Calculated properties

Task: estimate the r2SCAN result for B substituting for C (site 4 of 6) in NbSi5C6 (P3m1) (1 in 24).
Answer: substitution energy 2.0 eV

Task: estimate the rev-vdW-DF2 result for a chromium substitutional on vanadium (Cr_V) in HfVS4 (No. 164) (1 of 4 replaced).
Answer: substitution energy 0.9 eV

Task: estimate the PBEsol result for a phosphorus substitutional on selenium (PSe) in ordered Hf0.5Zr0.5S1.5Se0.5 (No. 156) (1 of 4 replaced) (remark: doubtful: it includes the strain energy of another functional's geometry).
Answer: substitution energy 2.1 eV

Q: What does LDA give for S substituting for Se (next to 6 Sb) in GeSb2Se4 (R3m) (1 in 16) (remark: doubtful: it includes the strain energy of another functional's geometry)?
A: The substitution energy is -0.2 eV.